Computed values

DFT-r2SCAN predicts that AlCoMn2 (Fm-3m) has a heat of formation of -0.32 eV per atom. r²SCAN+U gives LaMnFeO6 (P312) a heat of formation of -2.17 eV per atom.